With r2SCAN, we obtain for Sc2RuAg2 (space group I4/mmm, no. 139) an Im ε_inter at ħω = 0.5 eV of 57, an Im ε_inter at ħω = 0.75 eV of 35, an Im ε_inter at ħω = 1 eV of 33, an Im ε_inter at ħω = 1.25 eV of 28, an Im ε_inter at ħω = 1.5 eV of 21 and an Im ε_inter at ħω = 2 eV of 15.
With r2SCAN, we obtain for ordered YIn0.5Ga4.5 (space group P4/mmm, no. 123) an Im ε_inter at ħω = 0.5 eV of 179, an Im ε_inter at ħω = 0.75 eV of 106, an Im ε_inter at ħω = 1 eV of 81, an Im ε_inter at ħω = 1.25 eV of 69, an Im ε_inter at ħω = 1.5 eV of 55 and an Im ε_inter at ħω = 2 eV of 29.
Calculations on MgZr6Zn5 (space group Immm) with r2SCAN yield an Im ε_inter at ħω = 3 eV of 16 and an Im ε_inter at ħω = 5 eV of 5.8.
With r2SCAN, we obtain for HfTi2Ga4 (space group I4/mmm) an Im ε_inter at ħω = 3 eV of 14 and an Im ε_inter at ħω = 5 eV of 13.
Calculations on Ag7Au3In2 (space group Cmmm, no. 65) with r2SCAN yield an Im ε_inter at ħω = 3 eV of 2.9 and an Im ε_inter at ħω = 5 eV of 3.5.
With r2SCAN, we obtain for Sc2Cu4Ga3Al (space group P-4m2, no. 115) an Im ε_inter at ħω = 0.5 eV of 45, an Im ε_inter at ħω = 0.75 eV of 43, an Im ε_inter at ħω = 1 eV of 29, an Im ε_inter at ħω = 1.25 eV of 20, an Im ε_inter at ħω = 1.5 eV of 13 and an Im ε_inter at ħω = 2 eV of 11.
With r2SCAN, we obtain for Sc4Ni2Cu (space group R-3m) an Im ε_inter at ħω = 0.5 eV of 94, an Im ε_inter at ħω = 0.75 eV of 46, an Im ε_inter at ħω = 1 eV of 29, an Im ε_inter at ħω = 1.25 eV of 18, an Im ε_inter at ħω = 1.5 eV of 11 and an Im ε_inter at ħω = 2 eV of 10.
With r2SCAN, we obtain for Ca3Zn2Sn7 (space group P2/m, no. 10) an Im ε_inter at ħω = 3 eV of 15 and an Im ε_inter at ħω = 5 eV of 5.1.
Calculations on Ta4Nb5Au (space group P4/mmm) with r2SCAN yield an Im ε_inter at ħω = 0.5 eV of 126, an Im ε_inter at ħω = 0.75 eV of 68, an Im ε_inter at ħω = 1 eV of 41, an Im ε_inter at ħω = 1.25 eV of 34, an Im ε_inter at ħω = 1.5 eV of 22 and an Im ε_inter at ħω = 2 eV of 18.
With r2SCAN, we obtain for Pd2CuAu (space group R-3m, no. 166) an Im ε_inter at ħω = 3 eV of 9.5 and an Im ε_inter at ħω = 5 eV of 5.4.
With r2SCAN, we obtain for NiBiAs (space group P21/c, no. 14) an Im ε_inter at ħω = 0.5 eV of 63, an Im ε_inter at ħω = 0.75 eV of 49, an Im ε_inter at ħω = 1 eV of 34, an Im ε_inter at ħω = 1.25 eV of 31, an Im ε_inter at ħω = 1.5 eV of 32 and an Im ε_inter at ħω = 2 eV of 32.
With r2SCAN, we obtain for beta-Ni3Sb (space group Fm-3m, no. 225) an Im ε_inter at ħω = 0.5 eV of 8.0, an Im ε_inter at ħω = 0.75 eV of 11, an Im ε_inter at ħω = 1 eV of 14, an Im ε_inter at ħω = 1.25 eV of 13, an Im ε_inter at ħω = 1.5 eV of 10 and an Im ε_inter at ħω = 2 eV of 7.5.
With r2SCAN, we obtain for TiRhZn2 (space group F-43m, no. 216) an Im ε_inter at ħω = 3 eV of 11 and an Im ε_inter at ħω = 5 eV of 8.3.
Calculations on BaNiCuP2 (space group I-4m2, no. 119) with r2SCAN yield an Im ε_inter at ħω = 3 eV of 5.6 and an Im ε_inter at ħω = 5 eV of 8.7.
Calculations on Zr2IrGa2 (space group P4/mbm, no. 127) with r2SCAN yield an Im ε_inter at ħω = 0.5 eV of 32, an Im ε_inter at ħω = 0.75 eV of 29, an Im ε_inter at ħω = 1 eV of 25, an Im ε_inter at ħω = 1.25 eV of 21, an Im ε_inter at ħω = 1.5 eV of 23 and an Im ε_inter at ħω = 2 eV of 18.
Calculations on LaPtAu (space group Pmma) with r2SCAN yield an Im ε_inter at ħω = 0.5 eV of 44, an Im ε_inter at ħω = 0.75 eV of 37, an Im ε_inter at ħω = 1 eV of 33, an Im ε_inter at ħω = 1.25 eV of 27, an Im ε_inter at ħω = 1.5 eV of 21 and an Im ε_inter at ħω = 2 eV of 13.